P42/nmc tetragonal ZrO2, Sc on 12.5% of cation sites, compensating O vacancies on 3.12% of O sites, coherent with the (111) plane of the polar phase at 0% biaxial strain, in its own most stable orientation, one SQS supercell (Zr28Sc4O62) by r2SCAN+rVV10 => mean Bader charge on Sc atoms 2.12 e, mean Bader charge on Zr atoms 2.69 e, mean Bader charge on O atoms -1.35 e